Computed values

AlB2-type ZrB2 [P6/mmm], interstitial Be by r²SCAN -> binding energy (BE) of one additional Be atom -5.73 eV, volume occupied by a single inserted Be atom 10.5 Å^3, change in total magnetic moment of the cell on adding one Be atom 0.00 μB